Calculated properties

| Formula | Symmetry | Case | Method | Result | observed |
|---|---|---|---|---|---|
| Er₂TiIr₂Si₃ | #63 | - | DFT (r2SCAN) | density 10.60 g/cm³; states at Fermi level 0.643 per eV per atom | - |
| Ti₃CuN | #63 | - | DFT (PBEsol) | density 5.75 g/cm³; states at Fermi level 0.79 per eV per atom | - |
| PbU2O4F4 | C2/m | - | r2SCAN+rVV10 | density 7.97 g/cm³; energy above competing phases 29 meV/atom; cohesive energy 6.06 eV/atom | - |
| PtBe₃ | #139 | - | DFT (r2SCAN) | density 9.28 g/cm³; energy above competing phases 65 meV/atom; cohesive energy 4.77 eV/atom; states at Fermi level 0.20 per eV per atom | - |
| Er₃Pd₂B₁₄ | #65 | - | DFT (r2SCAN) | density 7.26 g/cm³; states at Fermi level 0.138 per eV per atom | - |
| Tl₂Bi₂S | #164 | - | r2SCAN+rVV10 | density 8.49 g/cm³; energy above competing phases 38 meV/atom; cohesive energy 2.79 eV/atom; states at Fermi level 0.07 per eV per atom | - |
| gamma-TiAl | P4/mmm | - | DFT (r2SCAN) | density 3.86 g/cm³; energy above competing phases -22 meV/atom; cohesive energy 4.58 eV/atom; states at Fermi level 0.76 per eV per atom | TiAl (L1_0, P4/mmm): cohesive energy 4.51 eV per atom; TiAl (γ, tetragonal, P4/mmm): density 3.84 g/cm³ |
| Li₂MgNi₃O₆ | #12 | - | DFT (r2SCAN) | density 4.98 g/cm³; cohesive energy 4.70 eV/atom | - |
| Ra₂BaPoO₆ | #225 | - | DFT (PBEsol) | density 8.08 g/cm³ | - |
| Rb2SiS3 | C2/m | - | DFT (PBE) | density 2.61 g/cm³; energy above competing phases -291 meV/atom; cohesive energy 3.69 eV/atom | - |
| Mn₆Pd₆Ge₅ | #189 | - | DFT (r2SCAN) | density 8.55 g/cm³; energy above competing phases 23 meV/atom; cohesive energy 4.12 eV/atom; states at Fermi level 0.41 per eV per atom | - |
| SrAcMnFeO6 | F-43m | - | DFT (r2SCAN) | density 7.33 g/cm³; energy above competing phases -29 meV/atom; cohesive energy 5.76 eV/atom | - |
| NaCu₃O₄ | #123 | - | DFT (r2SCAN) | density 4.75 g/cm³; energy above competing phases 69 meV/atom; cohesive energy 3.91 eV/atom | - |
| Ti₃Co₅Al₃ | #156 | - | DFT (PBE) | density 5.98 g/cm³; cohesive energy 5.24 eV/atom | - |
| FeRh₂ | #139 | - | DFT (r2SCAN) | density 10.52 g/cm³; cohesive energy 5.27 eV/atom; states at Fermi level 0.561 per eV per atom | - |
| rubidium hydride (RbH) | #63 | - | r2SCAN+rVV10 | density 3.00 g/cm³; energy above competing phases 29 meV/atom; cohesive energy 1.83 eV/atom | RbH (Fm-3m): cohesive energy 1.82 eV per atom; RbH (cubic, Fm-3m): density 2.6 g/cm³ (298 K) |
| VCr2GeB4 | Pmmm | no spin | DFT (r2SCAN) | density 6.45 g/cm³; cohesive energy 5.38 eV/atom; states at Fermi level 0.395 per eV per atom | - |
| Ag₂CuMnO₄ | #12 | - | r2SCAN+U | density 6.83 g/cm³; energy above competing phases -36 meV/atom | - |
| CsKTe | #129 | - | DFT (PBE) | density 3.40 g/cm³; cohesive energy 2.37 eV/atom | - |
| HgPdS₂ | #14 | - | DFT (r2SCAN) | density 7.37 g/cm³; energy above competing phases 9 meV/atom; cohesive energy 2.96 eV/atom | - |
| LiV2F6 | P-31c | - | r2SCAN+U | density 3.75 g/cm³; energy above competing phases 10 meV/atom | - |
| MoGaSb | P4/nmm | - | DFT (r2SCAN) | density 8.92 g/cm³; cohesive energy 3.82 eV/atom; states at Fermi level 0.102 per eV per atom | - |
| BaMgSiS₄ | #23 | - | DFT (r2SCAN) | density 2.89 g/cm³; energy above competing phases 29 meV/atom; cohesive energy 4.47 eV/atom | - |
| arsenic nitride (AsN) | #29 | - | r2SCAN+rVV10 | density 4.66 g/cm³; energy above competing phases 280 meV/atom; cohesive energy 3.67 eV/atom | - |